With DFT (PBEsol), we obtain for a zirconium atom occupying a tantalum lattice site (Zr_Ta) (site 3 of 4) in HfTa2WC4 in R3m, No. 160 (6.25% Zr doping) (remark: doubtful: the cells may differ in a second way, such as a distortion that only some of them made, so their differences needn't come from the stated change) a density of states within about 0.4 eV of the Fermi level of 0.286 states/eV per atom. With PBEsol+SOC, we obtain for a rhenium atom occupying a scandium lattice site (Re_Sc) in 2H-ScCuO2 (12.5% Re doping) (remark: doubtful: the moment doesn't fit the electron count, so bands are partly filled on this k-mesh) a net spin moment of the cell of 1.778 μB, a largest spin moment on one atom of 1.390 μB and a largest orbital moment on one atom, in size of 0.164 μB. Calculations on the (100) face of TlFeSe2 in C2/m, No. 12 (10.3-Å-thick slab) with DFT (r2SCAN) (remark: not the ground state; doubtful) yield a work function of 4.08 eV. With BEEF-vdW, we obtain for a neutral tellurium vacancy (V_Te) (site 2 of 2) in Co2Te2ClBr in Pmm2, No. 25 (24-atom supercell) a spin polarisation near the Fermi level of -40.79 %, a net spin moment of the cell of 6.398 μB and a largest spin moment on one atom of 1.758 μB. Calculations on the (10-10) face of Ca3Au2AgIn3 in P-62m, No. 189 (20.5-Å-thick slab) with r2SCAN+SOC (remark: doubtful: it includes the strain energy of another functional's geometry) yield a surface energy of 0.94 J/m2. With EV93, we obtain for a neutral Ga vacancy in GaAl3P4 in Pmm2 (under -0.75% of biaxial strain in the (100) plane ({110} on the underlying cubic axes), 32-atom cell) (remark: doubtful: the moment doesn't fit the electron count, so bands are partly filled on this k-mesh) a reflectance at 589 nm of 19.09 %, a refractive index at 589 nm of 2.544, an extinction coefficient at 589 nm of 0.129, a refractive index at 193 nm of 1.382 and an extinction coefficient at 193 nm of 2.893. With PET-OMat-S (machine-learned potential), we obtain for an iron atom occupying a germanium lattice site (Fe_Ge) in Mn2Ge in P63/mmc, No. 194 (sublattice concentration 1/12) a substitution energy of 1.00 eV. With hybrid DFT (HSE06), we obtain for the (0001) face of Pd2Se3 in R-3c, No. 167 (10.9-Å-thick slab) a theoretical band gap of 0.00 eV. With MACE-MPA-0 (machine-learned potential), we obtain for CoPdNi2 in P3m1, No. 156 a formation energy of 0.09 eV/atom. With MACE-MPA-0 (machine-learned potential), we obtain for InGeGaTe3 in P3m1, No. 156 a shear modulus (Hill average) of 20.30 GPa, a Young's modulus (Hill average) of 52.51 GPa, an elastic constant C11 of 68.69 GPa, an elastic constant C12 of 26.14 GPa, an elastic constant C13 of 31.89 GPa and an elastic constant C33 of 63.91 GPa. Calculations on Mn2Fe3Ni5 in P2/m, No. 10 with DFT (PBEsol) (remark: doubtful: the cells may be in different spin or electronic states, so their differences needn't come from the stated change) yield a density of states within about 0.4 eV of the Fermi level of 1.112 states/eV per atom. With DFT (r2SCAN), we obtain for V8Ni in I4/mmm, No. 139 a lattice constant a of 8.749 Å and a lattice constant c of 3.028 Å. With DFT (r2SCAN), we obtain for the (10-11) face of Pt2B in P63/mmc, No. 194 (9.8-Å-thick slab) a work function of 5.21 eV. Calculations on RuBr3 in P63/mcm, No. 193 with PBEsol+DMFT yield a largest lasting moment of a d shell in the paramagnet of 0.316 μB and a largest instantaneous moment of a d shell of 1.431 μB. Calculations on the (100) surface of Sr2Ca2SbBiO in I4mm (9.5 Å film) with r2SCAN+rVV10 yield an ionization potential of 2.75 eV. Calculations on SnGeSTe in Pm, No. 6 with DFT (r2SCAN) yield a theoretical gap between filled and empty levels of 0.000 eV. With DFT (r2SCAN), we obtain for the (010) face of Sc2Ga3AlN6 in Cmmm, No. 65 (19.2-Å-thick slab) a surface energy of 0.91 J/m2. With DFT (r2SCAN), we obtain for a phosphorus atom occupying an oxygen lattice site (P_O) (2-fold site) in RbIO3 in Pmn21, No. 31 (sublattice concentration 1/24) a net spin moment of the cell of 1 μB and a largest spin moment on one atom of 0.497 μB. Calculations on the (10-10) face of Y2Pt4InGa in P-3m1, No. 164 (11.5-Å-thick slab) with optB86b-vdW (remark: doubtful: it includes the strain energy of another functional's geometry) yield a surface energy of 1.85 J/m2. With DFT (r2SCAN), we obtain for Ti4CuTe8 in F-43m a density of states within about 0.4 eV of the Fermi level of 0.667 states/eV per atom. With hybrid DFT (HSE06), we obtain for FeSi-type OsSi a density of 13.56 g/cm³, a mean distance to the nearest neighbour of 2.365 Å, a lattice constant a of 4.747 Å and a mean distance from Si to its 4 nearest neighbours of 2.398 Å. Measurements on OsSi (P213) find a density of 13.71 g/cm³ (FeSi type) and a = 4.729 Å (cubic). With hybrid DFT (HSE06), we obtain for Ti3NbAl12 in Im-3m, No. 229 (remark: doubtful: it includes the strain energy of another functional's geometry) an energy of mixing from TiAl3 and NbAl3 in the Pm-3m structure of 1.078 meV/atom. With rSCAN, we obtain for epsilon-TaN in P-62m, No. 189 a density of states within about 0.4 eV of the Fermi level of 0.090 states/eV per atom. Calculations on Ag2Ge4As3P3 in P1, No. 1 with MS0 (remark: doubtful: it includes the strain energy of another functional's geometry) yield a formation energy of 0.04 eV/atom.